Task: estimate the PET-MAD-S 1.6 (machine-learned potential) result for InGa2B2As5 (space group I-4m2).
Answer: GH 52.81 GPa, Hill Young's modulus EH 130.5 GPa, elastic modulus C11 153.3 GPa, elastic modulus C12 33.96 GPa, elastic modulus C13 53.31 GPa and elastic modulus C33 153.6 GPa

Task: estimate the PET-MAD-S 1.6 (machine-learned potential) result for Al₃Sc₂Y₂N₇ (space group R-3m, no. 166).
Answer: GH 131.9 GPa, Hill Young's modulus EH 323.5 GPa, elastic modulus C11 375.7 GPa, elastic modulus C12 131.9 GPa, elastic modulus C13 74.12 GPa and elastic modulus C33 460.9 GPa

Q: What does PBEsol+D3(BJ)+SOC give for ordered AlAs₀.₅Sb₀.₅ (space group P-4m2, no. 115) (on the lattice of Ga2AsSb)?
A: The GH is 33.46 GPa, the Hill Young's modulus EH is 86.68 GPa, the elastic modulus C11 is 122.9 GPa, the elastic modulus C12 is 33.66 GPa and the elastic modulus C13 is 55.64 GPa.

Q: What does PET-OMat-S (machine-learned potential) give for SbAsV₂O₈ (space group P1, no. 1)?
A: The GH is 32.74 GPa, the Hill Young's modulus EH is 81.27 GPa, the polycrystalline Poisson's ratio ν (Hill average) is 0.241, the polycrystalline longitudinal sound velocity is 4.515 km/s, the polycrystalline transverse sound velocity is 2.636 km/s and the Debye characteristic temperature from elastic data is 374.8 K.